First-principles data

| Formula | Symmetry | System | Method | Result |
|---|---|---|---|---|
| As2 O2 Sr2 Zn3(100) | I4/mmm, No. 139 | 6.1 Å thick | PBEsol | theoretical Eg^dir 0.253 eV |
| Ag4 Au5 Ge1(101) | P4/mmm, No. 123 | 11.4 Å thick | r2SCAN+SOC | electron work function 4.63 eV |